Computed values

| Crystal | Symmetry | Case | Theory | Result |
|---|---|---|---|---|
| TaPt6Pb | Amm2 | - | r2SCAN | longest distance from Pt to its first shell of neighbours 3.107 Å |
| CoPt7Ge4 | Pm | +2% biaxial strain in the (001) plane | PBEsol | longest distance from Pt to its first shell of neighbours 3.303 Å; strain normal to the (001) plane -2.522 % |
| triclinic PdPt3Si4 | P-1 | -3% uniaxial strain along [100] | r2SCAN | longest distance from Pt to its first shell of neighbours 2.967 Å; mean transverse strain 1.011 % |
| monoclinic C2I4O2Pt2 | C2/c | -0.75% biaxial strain in the (001) plane | r2SCAN+D3(BJ) | longest distance from Pt to its first shell of neighbours 1.845 Å |
| orthorhombic CePt | Cmcm | +3.6% uniaxial strain along [100] | PBEsol | longest distance from Pt to its first shell of neighbours 3.195 Å; mean transverse strain -1.331 % |
| monoclinic Pt3Ag7 | C2/m | -0.75% biaxial strain in the (001) plane | r2SCAN | longest distance from Pt to its first shell of neighbours 2.903 Å; strain normal to the (001) plane 0.911 % |
| orthorhombic Fe5Co5PtNi | Imm2 | +1% biaxial strain in the (001) plane | PBEsol | longest distance from Pt to its first shell of neighbours 2.941 Å; strain normal to the (001) plane -1.637 % |
| monoclinic Fe3CoPt2 | P2/m | -3.6% biaxial strain in the (010) plane | PBEsol | longest distance from Pt to its first shell of neighbours 2.935 Å; strain normal to the (010) plane 4.156 % |
| CoPt2Cu2Al | Fmm2 | at 6 GPa | PBEsol | longest distance from Pt to its first shell of neighbours 2.891 Å; change in volume -3.044 % |
| triclinic Pt2S3Te | P-1 | - | PBEsol | longest distance from Pt to its first shell of neighbours 2.636 Å |
| orthorhombic Y4PtGa3 | Imm2 | at 1 GPa | r2SCAN | longest distance from Pt to its first shell of neighbours 3.032 Å; change in volume -1.233 % |
| orthorhombic PtAg3Cu4 | Pmm2 | +0.5% biaxial strain in the (100) plane | r2SCAN | longest distance from Pt to its first shell of neighbours 2.854 Å; strain normal to the (100) plane -0.691 % |
| orthorhombic MnFePtNi | Pmmm | - | PBEsol | longest distance from Pt to its first shell of neighbours 2.602 Å |
| orthorhombic Fe2CoPt2Ni3 | Pmmm | -0.75% uniaxial strain along [100] | PBEsol | longest distance from Pt to its first shell of neighbours 2.590 Å; mean transverse strain 0.255 % |
| orthorhombic PtCuAl | Imma | at 2.5 GPa | r2SCAN | longest distance from Pt to its first shell of neighbours 3.047 Å; change in volume -1.346 % |
| Co4PtNi3 | C2/m | -0.75% biaxial strain in the (100) plane | PBEsol | longest distance from Pt to its first shell of neighbours 2.568 Å; strain normal to the (100) plane 0.465 % |